Computed values

compound & symmetry & theory & enthalpy of formation [eV/atom] \\
\hline
ordered ScZrSi$_{1.5}$Ge$_{0.5}$As$_{2}$ & Fmm2, orthorhombic & r2SCAN & -0.72 \\